Relaxed structures from a DFT study of a Ga vacancy near the interface of Al2O3 on In0.5Ga0.5As(110)

They can include metastable forms and reference structures, such as a clean host or a free molecule. Learned potentials proposed many of the starting structures, and made any amorphous part.

A periodic cell (Al60As54Ga29H4In24O90, charge +2, net moment 1 μB), relaxed in r2SCAN:
261
Lattice="11.849 0 0 0 12.4576 0 0.4713 -0.3127 30.4117" pbc="T T T"
As 1.595 4.057 0.149
As 1.579 8.165 0.198
As 7.338 8.232 0.165
As 1.563 12.343 0.332
As 7.817 4.108 0.41
Ga 3.039 6.118 0.486
Ga 9.066 1.875 0.629
Ga 8.881 6.434 0.654
Ga 8.907 10.021 0.711
Ga 2.68 10.226 0.849
As 7.707 12.259 0.798
Ga 2.674 2.005 0.867
H 8.496 12.27 2.092
In 0.168 4.059 2.356
In 6.023 8.136 2.444
In 0.227 8.154 2.442
In 6.079 4.085 2.454
In 0.11 12.277 2.511
As 4.406 2.042 2.606
As 4.397 6.086 2.574
As 10.394 6.135 2.571
As 4.368 10.176 2.628
As 10.44 1.959 2.652
As 10.39 10.168 2.66
In 5.798 12.325 2.675
As 1.648 4.024 4.576
As 7.606 4.008 4.609
Ga 3.082 6.058 4.649
Ga 8.978 6.089 4.63
As 1.7 8.126 4.625
As 7.575 8.14 4.59
As 1.686 12.304 4.63
Ga 8.942 1.923 4.657
Ga 3.017 1.961 4.676
Ga 3.024 10.214 4.703
Ga 8.931 10.213 4.662
As 7.546 12.302 4.675
As 10.303 1.898 6.749
In 6.006 3.979 6.695
In 11.903 3.977 6.653
As 4.398 6.042 6.74
As 10.312 6.053 6.724
In 5.993 8.118 6.683
In 11.904 8.13 6.655
As 10.308 10.213 6.726
In 11.909 12.289 6.673
As 4.386 1.916 6.756
As 4.404 10.203 6.757
In 5.982 12.295 6.773
Ga 2.991 1.901 8.798
Ga 8.947 1.888 8.831
As 1.616 3.963 8.783
As 7.59 3.956 8.811
Ga 2.996 6.035 8.766
Ga 8.946 6.036 8.788
As 1.63 8.114 8.767
As 7.593 8.109 8.781
Ga 3.005 10.184 8.785
Ga 8.948 10.188 8.787
As 1.646 12.269 8.772
As 7.588 12.268 8.859
As 4.393 6.014 10.815
In 5.999 8.074 10.849
In 11.871 8.08 10.828
As 4.407 10.144 10.846
In 11.892 12.252 10.828
As 4.377 1.88 10.886
In 5.979 3.939 10.871
In 11.872 3.941 10.866
As 10.264 6.006 10.904
As 10.278 10.178 10.887
In 5.957 12.258 10.903
As 10.271 1.858 10.969
As 1.788 12.205 12.82
Ga 3.017 1.907 12.937
As 1.659 3.955 12.935
Ga 3.072 5.989 12.866
As 1.629 8.025 12.904
Ga 3.039 10.054 12.872
Ga 8.833 10.152 12.892
Ga 8.884 1.907 13.046
Ga 8.882 5.986 12.965
As 7.52 8.066 13.001
As 7.482 3.933 13.057
As 7.507 12.266 13.09
In 11.925 12.216 14.714
As 10.315 10.167 14.849
In 5.571 12.179 14.839
In 11.766 7.999 14.885
As 10.465 1.853 15.032
As 10.228 5.912 15.026
As 4.365 5.993 14.982
As 4.292 9.96 15.042
In 12.006 3.995 15.063
As 4.247 1.919 15.188
In 5.981 3.893 15.233
In 6.06 7.976 15.186
Ga 2.628 6.349 16.675
Ga 2.611 9.895 16.845
As 8.997 10.503 16.848
As 1.499 12.205 16.97
Ga 2.676 2.067 17.113
As 7.961 3.529 17.15
Ga 8.969 5.828 17.17
As 1.015 8.095 17.16
As 1.477 4.253 17.321
As 7.573 7.835 17.316
Ga 9.953 1.939 17.425
H 3.45 9.624 18.212
O 10.382 10.173 18.181
O 3.615 6.728 18.258
O 11.043 2.976 18.542
H 7.316 3.549 18.519
Al 11.404 11.616 18.499
O 10.497 0.629 18.845
O 3.395 1.557 18.878
O 9.977 5.606 18.924
O 5.072 4.188 19.099
Al 11.417 4.605 19.263
Al 2.201 0.197 19.36
Al 3.92 5.446 19.408
Al 3.926 8.055 19.413
O 5.294 9.192 19.512
O 5.928 11.973 19.541
Al 7.121 8.658 19.668
Al 9.866 9.36 19.731
O 8.043 10.167 19.731
O 0.798 11.269 19.701
O 8.885 7.913 19.901
Al 11.224 1.906 20.02
Al 4.108 2.806 19.959
O 2.867 4.226 20.188
Al 4.921 10.787 20.222
O 3.203 11.335 20.209
O 1.147 1.419 20.278
Al 9.022 6.252 20.285
O 2.331 8.428 20.283
O 6.012 2.423 20.431
Al 6.324 4.148 20.388
O 0.712 5.742 20.387
O 4.606 6.721 20.44
O 7.395 5.557 20.521
Al 1.883 10.154 20.496
Al 6.328 0.737 20.633
O 11.412 8.67 20.607
O 10.946 3.663 20.811
Al 0.843 7.468 20.86
O 10.147 10.779 20.878
Al 8.455 11.241 21.023
O 8.054 0.536 21.071
O 6.789 8.105 21.414
Al 1.755 4.706 21.478
O 10.645 1.199 21.629
O 3.618 2.228 21.62
Al 5.973 6.494 21.57
Al 1.939 1.871 21.789
O 5.466 4.654 21.852
O 9.857 6.046 21.882
O 5.311 0.473 22.011
Al 11.274 10.016 22.002
O 5.085 10.315 21.985
O 1.26 10.05 22.143
Al 8.987 1.467 22.222
Al 10.189 4.301 22.272
O 1.221 3.297 22.483
O 8.747 3.205 22.604
Al 6.532 9.411 22.584
O 7.841 10.627 22.55
O 2.696 5.538 22.69
O 0.623 7.136 22.673
O 1.481 0.567 22.911
Al 11.532 0.474 22.985
Al 4.898 2.022 22.954
Al 10.69 7.225 23.027
Al 4.769 11.673 23.147
O 5.246 6.698 23.154
O 10.494 8.947 23.189
Al 4.404 5.116 23.323
O 11.114 11.318 23.339
O 9.009 0.546 23.741
O 11.18 4.474 23.706
Al 1.996 9.724 23.714
O 2.928 8.249 23.823
O 6.481 1.982 23.88
Al 2.016 6.687 23.91
O 4.333 3.482 23.997
O 4.121 0.79 24.1
Al 7.596 3.32 24.123
O 3.246 10.949 24.1
O 6.144 8.831 24.185
Al 7.933 11.573 24.202
O 6.189 11.692 24.165
O 11.306 1.671 24.263
Al 0.564 3.113 24.253
Al 4.569 7.735 24.392
Al 2.385 0.635 24.46
O 10.169 6.779 24.637
Al 10.736 10.104 24.618
O 6.926 4.782 24.651
O 2.119 2.317 24.91
O 3.652 6.088 24.895
O 0.732 9.736 24.914
O 8.895 10.328 25.003
Al 9.745 1.442 25.135
Al 5.874 0.615 25.296
O 8.87 2.965 25.325
Al 11.273 5.4 25.269
O 0.952 6.453 25.382
Al 3.736 2.884 25.545
O 12.133 3.894 25.836
O 7.615 0.311 25.894
Al 6.582 8.569 25.896
Al 3.342 11.064 25.938
O 2.104 -0.127 26.014
O 7.552 7.065 26.046
O 4.849 8.23 26.126
Al 9.302 7.079 26.168
O 4.978 1.837 26.335
Al 6.877 5.368 26.277
O 4.93 11.546 26.322
O 10.805 10.327 26.402
Al 3.819 5.676 26.634
O 3.019 4.057 26.716
O 10.152 1.442 26.82
O 10.229 5.687 26.761
O 2.549 9.76 26.811
Al 0.683 9.972 26.774
Al 9.01 10.122 26.817
O 7.146 9.866 26.946
Al 9.009 3.093 27.125
O 5.406 5.488 27.082
Al 1.214 6.856 27.146
Al 1.355 3.714 27.244
O 9.465 8.395 27.32
O 2.929 7.014 27.433
O 7.768 4.357 27.461
Al 3.763 8.614 27.51
O 12.18 8.308 27.596
Al 7.899 0.338 27.654
Al 5.76 10.781 27.71
Al 1.784 0.367 27.784
O 0.967 2.014 27.785
O 0.768 5.306 27.946
O 0.526 11.51 27.941
O 9.095 11.514 27.974
Al 4.951 1.258 28.1
Al 11.112 1.883 28.224
O 8.033 2.002 28.156
O 6.279 -0.076 28.314
O 3.389 0.594 28.312
O 10.418 3.528 28.289
Al 10.88 5.234 28.351
O 4.74 9.629 28.494
Al 10.698 8.274 28.642
Al 6.972 3.343 28.805
Al 10.747 11.509 28.776
O 5.44 2.632 29.002
O 10.527 6.618 29.366
O 10.703 0.744 29.488
O 10.591 9.842 29.498
H 4.578 5.817 29.75

A periodic cell (Al60As54Ga29H4In24O90, charge +3), relaxed in r2SCAN:
261
Lattice="11.849 0 0 0 12.4576 0 0.4713 -0.3127 30.4117" pbc="T T T"
As 1.585 4.033 0.143
As 1.562 8.139 0.195
As 7.333 8.223 0.162
As 1.535 12.317 0.34
As 7.81 4.096 0.414
Ga 3.028 6.097 0.485
Ga 9.06 1.869 0.633
Ga 8.871 6.422 0.658
Ga 8.894 10.015 0.721
Ga 2.666 10.2 0.839
As 7.694 12.253 0.792
Ga 2.643 1.978 0.885
H 8.478 12.267 2.089
In 0.155 4.045 2.351
In 0.214 8.137 2.441
In 6.01 8.122 2.438
In 6.064 4.066 2.453
In 0.096 12.258 2.527
As 4.39 2.023 2.607
As 4.387 6.07 2.57
As 10.384 6.12 2.572
As 4.355 10.159 2.619
As 10.433 1.944 2.653
As 10.379 10.151 2.665
In 5.784 12.308 2.676
As 1.64 4.01 4.57
As 7.595 3.991 4.605
Ga 3.073 6.043 4.645
Ga 8.965 6.073 4.626
As 1.693 8.111 4.619
As 7.566 8.124 4.581
As 1.677 12.29 4.641
Ga 3.006 1.945 4.68
Ga 8.931 1.908 4.654
Ga 3.015 10.201 4.699
Ga 8.919 10.197 4.664
As 7.539 12.287 4.67
In 11.895 3.963 6.645
In 11.895 8.115 6.644
As 10.299 1.884 6.745
In 5.998 3.963 6.689
As 4.393 6.027 6.736
As 10.303 6.038 6.719
In 5.984 8.106 6.668
As 10.303 10.198 6.726
In 11.902 12.275 6.686
As 4.38 1.901 6.757
As 4.4 10.192 6.752
In 5.977 12.283 6.766
As 1.634 8.104 8.749
Ga 2.988 1.883 8.797
Ga 8.948 1.879 8.826
As 1.616 3.945 8.774
As 7.582 3.939 8.807
Ga 2.987 6.019 8.755
Ga 8.935 6.021 8.777
As 7.588 8.1 8.765
Ga 3 10.178 8.777
Ga 8.944 10.178 8.782
As 1.638 12.257 8.792
As 7.591 12.26 8.851
As 4.389 5.988 10.807
In 5.967 8.065 10.804
In 11.881 8.075 10.804
As 4.394 10.149 10.845
As 4.354 1.85 10.901
In 5.966 3.909 10.86
In 11.889 3.932 10.862
As 10.284 5.998 10.879
As 10.292 10.173 10.882
In 5.958 12.249 10.886
In 11.901 12.248 10.863
As 10.283 1.854 10.968
As 1.675 3.942 12.943
Ga 3.098 5.981 12.871
Ga 8.906 5.973 12.923
As 1.669 8.02 12.862
As 7.54 8.047 12.924
Ga 3.025 10.084 12.868
Ga 8.825 10.14 12.858
As 1.7 12.183 12.934
Ga 3.001 1.871 12.963
Ga 8.884 1.894 13.025
As 7.506 3.934 13.025
As 7.519 12.256 13.07
In 11.854 7.962 14.847
In 5.593 12.221 14.82
As 10.262 10.032 14.864
In 11.872 12.126 14.911
As 10.292 5.895 14.974
As 4.392 6.027 15.007
In 6.047 8.052 15.05
As 4.299 10.013 15.03
As 10.435 1.804 15.06
In 12.027 3.936 15.071
As 4.31 1.973 15.167
In 6.021 3.94 15.189
Ga 2.622 6.372 16.684
Ga 2.637 9.961 16.849
As 8.876 10.149 16.874
As 1.581 12.256 17.006
Ga 2.732 2.021 17.075
As 7.971 3.646 17.139
Ga 9.111 5.876 17.128
As 1.034 8.149 17.146
As 7.649 7.967 17.229
As 1.517 4.242 17.307
Ga 9.971 2.014 17.435
H 3.464 9.598 18.224
O 10.273 10.114 18.236
O 3.622 6.744 18.258
H 7.31 3.689 18.497
O 11.045 2.994 18.565
O 10.39 0.676 18.904
O 3.364 1.571 18.897
O 10.044 5.633 18.908
O 5.067 4.221 19.093
Al 11.036 11.531 19.07
Al 11.512 4.638 19.227
Al 2.135 0.219 19.345
Al 3.914 5.467 19.418
Al 3.91 8.08 19.401
O 5.313 9.185 19.515
O 5.967 11.933 19.506
Al 7.091 8.654 19.725
O 0.78 11.261 19.73
O 8.807 7.831 19.848
Al 9.801 9.251 19.77
Al 4.099 2.819 19.945
O 8.075 10.117 19.857
Al 11.171 1.971 20.086
O 2.868 4.239 20.189
Al 4.923 10.795 20.216
O 3.204 11.358 20.199
O 1.093 1.411 20.317
Al 9.044 6.193 20.286
O 2.317 8.455 20.283
O 5.985 2.416 20.353
Al 6.312 4.145 20.382
O 0.771 5.798 20.389
O 4.605 6.754 20.441
O 7.404 5.54 20.507
Al 1.912 10.181 20.502
Al 6.309 0.733 20.58
O 11.339 8.666 20.643
O 10.222 10.898 20.737
O 11.083 3.738 20.799
Al 0.844 7.504 20.884
O 8.018 0.556 21.07
Al 8.46 11.298 21.065
Al 1.775 4.718 21.487
O 6.796 8.105 21.457
O 3.645 2.249 21.629
Al 5.956 6.5 21.586
O 10.495 1.291 21.661
Al 1.965 1.868 21.79
O 5.462 4.675 21.842
O 5.276 0.432 21.947
O 9.921 6.093 21.864
Al 11.282 10.064 21.994
O 5.099 10.298 21.979
O 1.253 10.046 22.133
Al 8.702 1.595 22.336
Al 10.341 4.367 22.262
O 1.262 3.299 22.483
O 8.905 3.382 22.606
Al 6.559 9.433 22.622
O 7.879 10.662 22.587
O 2.713 5.517 22.731
O 0.65 7.195 22.695
O 1.466 0.57 22.904
Al 11.473 0.553 22.944
Al 5.015 2.02 22.886
Al 10.712 7.271 23.038
Al 4.761 11.67 23.11
O 6.816 2.164 23.215
O 5.244 6.697 23.172
O 10.47 9 23.165
O 11.074 11.369 23.286
Al 4.444 5.093 23.359
O 11.313 4.563 23.698
Al 1.98 9.712 23.704
O 9.006 0.602 23.817
Al 2.04 6.683 23.936
O 2.94 8.257 23.859
O 4.48 3.432 24.027
Al 7.679 3.489 24.009
O 4.204 0.786 24.111
O 3.216 10.972 24.082
O 11.358 1.74 24.246
Al 0.648 3.15 24.248
O 6.149 8.833 24.214
O 6.157 11.667 24.162
Al 7.915 11.645 24.282
Al 2.42 0.613 24.431
Al 4.581 7.728 24.42
O 10.194 6.813 24.643
Al 10.706 10.159 24.607
O 6.876 4.818 24.667
O 2.182 2.308 24.877
O 3.674 6.068 24.922
O 0.715 9.787 24.9
O 8.869 10.359 25.026
Al 9.821 1.567 25.096
O 8.855 3.029 25.301
Al 11.319 5.426 25.284
O 0.98 6.478 25.41
Al 5.688 0.295 25.517
Al 3.786 2.836 25.543
O 12.179 3.902 25.838
O 7.466 0.233 25.925
Al 6.58 8.563 25.927
Al 3.257 10.99 25.93
O 2.123 -0.123 26.01
O 7.561 7.067 26.057
Al 9.315 7.085 26.174
O 4.846 8.228 26.157
Al 6.873 5.382 26.305
O 4.97 1.736 26.365
O 10.784 10.313 26.396
O 4.86 11.378 26.375
O 3.053 4.01 26.721
Al 3.825 5.644 26.661
O 10.12 1.471 26.792
O 10.249 5.693 26.755
O 2.509 9.699 26.827
Al 0.645 9.947 26.783
Al 8.999 10.117 26.836
O 7.128 9.848 27
Al 8.979 3.092 27.117
O 5.412 5.494 27.125
Al 1.216 6.849 27.183
Al 1.379 3.7 27.263
O 9.453 8.394 27.336
O 7.765 4.365 27.474
O 2.932 6.976 27.463
Al 3.747 8.574 27.547
O 12.156 8.292 27.606
Al 7.854 0.323 27.663
Al 1.77 0.357 27.785
O 0.952 1.999 27.769
Al 5.737 10.706 27.812
O 0.511 11.501 27.925
O 0.771 5.289 27.96
O 9.081 11.526 27.968
O 7.988 1.995 28.13
Al 4.925 1.262 28.171
Al 11.093 1.886 28.206
O 6.225 -0.107 28.328
O 3.37 0.579 28.335
O 10.395 3.525 28.279
Al 10.877 5.222 28.353
O 4.7 9.57 28.575
Al 10.678 8.263 28.662
Al 6.962 3.352 28.816
Al 10.736 11.51 28.783
O 5.426 2.652 29.022
O 10.517 6.602 29.37
O 10.689 0.748 29.469
O 10.577 9.844 29.497
H 4.567 5.796 29.749

A periodic cell (Al60As54Ga29H4In24O90, charge +2, net moment 1 μB), relaxed in r2SCAN:
261
Lattice="11.849 0 0 0 12.4576 0 0.4713 -0.3127 30.4117" pbc="T T T"
As 1.583 4.046 0.148
As 1.569 8.154 0.194
As 7.332 8.233 0.155
As 1.548 12.329 0.339
As 7.816 4.111 0.415
Ga 3.028 6.106 0.483
Ga 9.064 1.879 0.633
Ga 8.875 6.439 0.657
Ga 8.897 10.028 0.704
As 7.699 12.263 0.791
Ga 2.657 1.991 0.871
Ga 2.669 10.215 0.852
H 8.484 12.272 2.087
In 0.158 4.046 2.357
In 0.219 8.142 2.44
In 6.012 8.123 2.432
In 6.069 4.069 2.453
In 0.101 12.264 2.523
As 4.393 2.027 2.606
As 4.388 6.07 2.567
As 10.388 6.124 2.57
As 4.357 10.161 2.627
As 10.381 10.155 2.648
As 10.433 1.947 2.656
In 5.786 12.311 2.667
As 1.637 4.001 4.576
As 7.596 3.983 4.607
Ga 3.072 6.035 4.643
Ga 8.966 6.065 4.625
As 1.691 8.102 4.62
As 7.565 8.117 4.576
Ga 8.921 10.189 4.645
As 1.673 12.281 4.644
Ga 3.005 1.937 4.681
Ga 8.932 1.898 4.657
Ga 3.014 10.192 4.705
As 7.536 12.279 4.663
In 11.892 8.094 6.649
As 10.291 1.865 6.75
In 5.997 3.943 6.693
In 11.889 3.944 6.653
As 4.391 6.006 6.73
As 10.296 6.019 6.72
In 5.982 8.085 6.665
As 10.3 10.179 6.7
In 11.899 12.258 6.695
As 4.375 1.883 6.758
As 4.397 10.172 6.754
In 5.972 12.265 6.758
As 1.633 8.071 8.748
Ga 8.936 10.148 8.749
Ga 8.934 1.848 8.832
Ga 2.98 1.855 8.804
As 1.609 3.917 8.777
As 7.566 3.909 8.818
Ga 2.985 5.987 8.753
Ga 8.928 5.989 8.784
As 7.577 8.068 8.763
Ga 2.996 10.148 8.782
As 1.633 12.228 8.8
As 7.577 12.226 8.841
As 4.363 5.952 10.811
In 5.954 8.023 10.809
In 11.879 8.029 10.807
As 10.298 10.129 10.815
As 4.331 1.809 10.914
In 5.945 3.87 10.879
In 11.887 3.878 10.875
As 10.283 5.952 10.878
As 4.372 10.107 10.852
In 5.933 12.212 10.874
In 11.899 12.208 10.88
As 10.274 1.811 10.964
Ga 8.847 10.11 12.785
Ga 3.041 5.921 12.866
Ga 8.894 5.944 12.919
As 1.613 7.976 12.897
As 7.531 8.017 12.912
Ga 2.982 10.038 12.873
Ga 3.013 1.776 13.013
Ga 8.884 1.851 13.031
As 1.67 3.855 12.954
As 7.508 3.895 13.024
As 1.647 12.122 12.985
As 7.526 12.213 13.008
In 11.768 7.973 14.89
As 10.123 10.009 14.852
In 5.755 12.032 14.912
As 4.349 5.917 14.97
As 10.279 5.851 14.972
In 5.976 7.942 15.005
As 4.265 9.933 15.006
In 11.814 12.043 14.996
As 10.44 1.773 15.074
In 12.037 3.905 15.094
As 4.398 1.813 15.182
In 6.014 3.853 15.182
As 8.371 10.118 16.531
Ga 2.616 6.347 16.665
Ga 2.624 9.92 16.843
As 1.625 12.234 17.018
Ga 2.797 1.988 17.065
Ga 9.067 5.87 17.108
As 7.967 3.615 17.151
As 7.508 7.88 17.185
As 1.02 8.112 17.158
As 1.553 4.207 17.313
Ga 9.98 2.001 17.452
O 3.626 6.74 18.241
H 3.475 9.552 18.207
O 10.524 10.117 18.3
O 11.079 3.017 18.543
H 7.296 3.654 18.504
O 10.444 0.697 18.929
O 3.419 1.563 18.906
O 10.021 5.639 18.893
O 5.075 4.208 19.111
Al 11.085 11.525 19.096
Al 11.47 4.649 19.245
Al 2.165 0.228 19.364
Al 3.924 5.471 19.404
Al 3.914 8.092 19.376
O 5.324 9.199 19.511
O 6.018 11.956 19.573
Al 7.116 8.669 19.687
Al 9.853 9.278 19.654
O 8.823 7.858 19.788
O 8.091 10.133 19.793
O 0.824 11.366 19.839
Al 11.234 1.983 20.044
Al 4.106 2.828 19.962
O 2.874 4.258 20.198
Al 4.954 10.801 20.222
O 3.243 11.351 20.197
O 1.15 1.495 20.289
Al 9.032 6.229 20.261
O 2.315 8.463 20.28
O 6.026 2.442 20.44
Al 6.323 4.164 20.397
O 0.73 5.782 20.39
O 4.614 6.76 20.423
O 7.399 5.565 20.496
Al 1.929 10.2 20.531
Al 6.343 0.758 20.648
O 11.324 8.643 20.684
O 10.951 3.721 20.806
O 10.224 10.92 20.792
Al 0.836 7.507 20.878
Al 8.468 11.272 21.027
O 8.07 0.563 21.098
O 6.815 8.118 21.43
Al 1.767 4.743 21.485
O 3.631 2.274 21.638
Al 5.966 6.521 21.571
O 10.66 1.257 21.654
Al 1.953 1.914 21.795
O 5.476 4.691 21.859
O 9.854 6.08 21.871
O 5.297 0.489 22.002
Al 11.27 10.046 21.995
O 5.115 10.325 21.985
Al 8.996 1.503 22.244
O 1.256 10.037 22.154
Al 10.197 4.34 22.277
O 1.229 3.337 22.492
O 8.759 3.243 22.611
Al 6.567 9.437 22.598
O 7.89 10.651 22.561
O 2.706 5.568 22.703
O 0.625 7.163 22.69
O 1.502 0.597 22.91
Al 11.555 0.509 22.99
Al 4.91 2.044 22.959
Al 10.687 7.272 23.014
Al 4.774 11.685 23.138
O 5.243 6.729 23.154
O 10.471 8.996 23.188
Al 4.415 5.143 23.335
O 11.113 11.352 23.32
O 11.185 4.504 23.711
Al 1.995 9.739 23.726
O 9.029 0.586 23.766
O 2.933 8.272 23.839
O 6.498 2.004 23.858
Al 2.023 6.711 23.923
O 4.351 3.507 24.008
O 4.139 0.805 24.11
Al 7.6 3.346 24.128
O 3.252 10.965 24.093
O 6.162 8.852 24.193
Al 7.94 11.622 24.232
O 6.195 11.706 24.151
O 11.341 1.7 24.275
Al 0.585 3.153 24.257
Al 4.578 7.763 24.399
Al 2.399 0.67 24.463
O 10.179 6.816 24.629
Al 10.732 10.144 24.62
O 6.926 4.805 24.66
O 2.137 2.351 24.913
O 3.663 6.112 24.907
O 0.725 9.77 24.916
O 8.897 10.364 25.014
Al 9.786 1.493 25.137
Al 5.848 0.607 25.307
O 8.88 2.996 25.33
Al 11.282 5.435 25.268
O 0.96 6.483 25.393
Al 3.75 2.917 25.556
O 12.147 3.928 25.839
O 7.588 0.313 25.897
Al 6.589 8.592 25.906
Al 3.342 11.084 25.931
O 2.111 -0.102 26.01
O 7.559 7.088 26.048
O 4.855 8.261 26.131
Al 9.309 7.108 26.162
O 4.979 1.855 26.34
Al 6.883 5.393 26.287
O 4.932 11.564 26.317
O 10.806 10.358 26.406
Al 3.827 5.703 26.646
O 3.027 4.083 26.729
O 10.156 1.466 26.825
O 10.236 5.716 26.755
O 2.549 9.782 26.806
Al 0.681 9.997 26.777
Al 9.013 10.148 26.825
O 7.148 9.889 26.957
Al 9.009 3.116 27.131
O 5.414 5.519 27.093
Al 1.219 6.882 27.158
Al 1.361 3.74 27.254
O 9.47 8.421 27.317
O 2.934 7.04 27.441
O 7.773 4.381 27.468
Al 3.763 8.64 27.513
O 12.181 8.334 27.597
Al 7.892 0.358 27.653
Al 5.759 10.804 27.716
Al 1.786 0.391 27.78
O 0.969 2.036 27.78
O 0.529 11.536 27.939
O 0.771 5.331 27.954
O 9.095 11.542 27.976
Al 4.949 1.283 28.108
O 8.028 2.023 28.15
Al 11.116 1.909 28.231
O 6.272 -0.054 28.318
O 3.388 0.614 28.318
O 10.42 3.553 28.288
Al 10.881 5.259 28.349
O 4.735 9.657 28.498
Al 10.698 8.295 28.643
Al 6.972 3.364 28.81
Al 10.749 11.533 28.777
O 5.438 2.66 29.002
O 10.525 6.64 29.363
O 10.705 0.766 29.49
O 10.588 9.864 29.493
H 4.565 5.806 29.745
